Simulation summary

According to r²SCAN-D4 geometry with van der Waals radii, Cd(pyrazine)(triazine)NbOF5 at +2% strain has a free diameter at the neck of 4.17 Å.
At the r²SCAN-D4 geometry with van der Waals radii level, the MOF Cd(pyz)2GeF6 shows a free diameter at the neck of 4.16 Å.
At the r²SCAN-D4 geometry with van der Waals radii level, Zn(aminopyrazine)(pyrazine)SiF6 shows a free diameter at the neck of 3.03 Å.
According to VASP (PBE-D3), Mg(tetrazine)2SiF6 has a free diameter at the neck of 2.27 Å, a binding of CO2 of 48.4 kJ/mol, a binding of C2H2 of 53.2 kJ/mol and a binding of Xe of 29.3 kJ/mol.